Within PBEsol+U, the $\mathrm{Fe_{Si}}$ defect in β-K2SO4-type Ba$_2$SiO$_4$ (1 in 4) is found to have a total spin magnetic moment of the cell of 4 Bohr magnetons and a largest single-site spin moment (m$_{max}$) of 3.345 Bohr magnetons.